Computed values

r2SCAN meta-GGA gives Ga2 S5 Te1 [#1] a unit-cell parameter b of 6.408 angstrom and a lattice parameter c of 6.772 angstrom.